Computed values

Nb3CoNi2Si3 (space group P3m1, No. 156) was studied in DFT (LDA) (remark: doubtful: the average over energy may be far from the value at the Fermi level itself, and can even change the other way), where its electronic density of states near the Fermi level (within about 0.2 eV) equals 0.513 states/eV per atom. Within DFT-r2SCAN, Cd2Zn2SeTe3 (space group Fmm2, No. 42) is found to have an electron band mass of 0.10 m_e.